Computed values

Ir(111) (clean surface), reaction Hf(NMe2)4 → C8H23HfN4* + H* (by C-H scission; Hf(NMe2)4 = tetrakis(dimethylamido)hafnium), A = 1.02 nm² per cell
functional: r2SCAN+rVV10
remark: not checked against measurements
ΔE_rxn (separated reactants → adsorbed products, surface annealed): -4.52 eV

chlorinated monoclinic HfO2(-111), with 2.3 terminal Cl and 6.9 bridging Cl per nm², reaction Cl* + Hf(MeCp)2Me(OMe) → OMe* + Hf(MeCp)2MeCl (Hf(MeCp)2Me(OMe) = methoxo(methyl)bis(methylcyclopentadienyl)hafnium), 1.31 nm² cell
functional: ωB97M-V//r2SCAN+rVV10
remark: not checked against measurements; includes the strain of a crowded layer
reaction energy to the adsorbed products, relative to the separated reactants: -1.08 eV
ΔE_rxn (separated reactants → separated products): -0.35 eV
reaction energy for desorption of the gaseous product: 0.74 eV

Ru(0001) (clean surface), reaction TiBr4 → TiBr3* + Br* at a full inhibitor layer of aniline (bound by aniline → C6H6N* + ½ H2; 1.9 per nm²), less one molecule per cell,, A = 1.57 nm² per cell
functional: rev-vdW-DF2//r2SCAN+rVV10
remark: not checked against measurements; other bonds change too
reaction energy to the adsorbed products, relative to the separated reactants: -4.01 eV

OH-covered wurtzite CoO(0001) (5.7 bridging OH/nm²) as a model for the native oxide on Co, reaction MoO2Cl2 → MoO2Cl* + Cl* at a full inhibitor layer of 3-hexyne (bound by hexyne + H* → C6H11*; 2.8 per nm²), less one molecule per cell,, A = 1.40 nm² per cell
functional: r2SCAN+rVV10
remark: not checked against measurements; a surface atom is drawn up, over an unknown barrier; the reference layer relaxed to a lower form
reaction energy to the adsorbed products, relative to the separated reactants: -2.20 eV